Simulation summary

r2SCAN+rVV10 predicts that anatase-phase TiO2 doped with 3 Ti-site and 1 interstitial B per 12-formula-unit cell (lowest arrangement found, stress-free, space group P1) (remark: not checked against measurements) has a B-site ECoN of 3.2 and a maximum atomic displacement of O relative to its ideal position of 1.13 Å.